DFT results

HSE06 gives substitutional oxygen on the sulfur site in 2H-molybdenum disulphide [P6₃/mmc, no. 194] (2H polytype, at the measured lattice, charge 0, C3v symmetry, local vibrational mode: the highest of 3) a harm. freq. of 567 1/cm.

LAK ΔSCF on r2SCAN geometries predicts that an O atom (neighbours Ga at 1.82 Å (which has 4 O), Ga at 1.86 Å (4 O), In at 2.42 Å (5 O); 2.65 Å from the defect) at an O vacancy holding one H (charge -1; as H on metal; the missing O was bonded to 2 In, 1 Ga and 1 Zn; nearest metals Zn at 1.9 Å, In at 2.3 Å, In at 2.3 Å, Ga at 2.5 Å and In at 3.4 Å) in amorphous In-Ga-Zn-O (In:Ga:Zn = 1:2:1) (remark: not checked against measurements; a learned potential made the glass; it may ionize in a larger cell; metals trap two of the electrons, and in HSE06 such forms are almost never as stable as charge +1; without the cell's charged background, about 0.2 eV higher per unit of positive charge) has an O 1s BE shift vs. mean O BE of the defect-free film of -0.36 eV.

r2SCAN on HSE06 geometries predicts that substitutional fluorine on the oxygen site adjacent to substitutional zirconium on the lanthanum site in hexagonal lanthana [P-3m1, no. 164] (charge +1, spin 1/2, on the O site with 6 La at a mean 2.73 Å, about C1 symmetry, nucleus: F with 5 La at 2.62 to 2.92 Å and 2 O at 2.95 to 3.00 Å, part of the defect, 3.32 Å from the atom with the most spin) (remark: in a test radical the isotropic part was over 25% off the all-electron value) has an a_iso(¹⁹F) of 10.8 MHz and a ¹⁹F dipolar hyperfine coupling T (A∥ = A_iso + 2T) of 2.16 MHz.

ωB97X-D3(BJ) predicts that the gas-phase ligand exchange SiH2I2 + Al(N(CH3)2)3 → SiH2IN(CH3)2 + Al(N(CH3)2)2I has a length of the new silicon–nitrogen bond in the first reaction product of 1.70 Å, a Mayer bond index for the Si-N bond formed in the first product of 1.20, a q_Hirshfeld(Si) in product 1 of 0.32 e, a r_Al–I (new bond in product 2) of 2.46 Å, a Mayer's bond order for the new aluminum-iodine bond in the second-listed product of 1.13 and a Hirshfeld charge on Al in the second product of 0.52 e.